* Pt-Au compound PtAu in R-3m: DFT (r2SCAN) N(E) within ~0.2 eV of EF 0.537 states/eV per atom, ⟨vF⟩ 6.931 10⁵ m/s
* Ag2Cu2PF in P4mm: AM05 N(E) within ~0.2 eV of EF 0.084 states/eV per atom